Simulation summary

- clean (0001) surface of ruthenium, surface Ru atom (bonded to 9 Ru, and to O of the adsorbate; level with the adsorbate-free surface's top heavy atom; one of 2 alike) beside intact adsorbed benzaldehyde, adsorbed at a surface density of 0.99 × 10¹⁴ per cm²: PBEsol ΔSCF on r2SCAN+rVV10 geometries (remark: its lab check passed, but had no case like this) core-level Ru 3d5/2 binding energy (from the Fermi level, calibrated to one measured line) 279.72 eV, core-level Ru 3d5/2 binding-energy shift (relative to the substrate's own line) -0.28 eV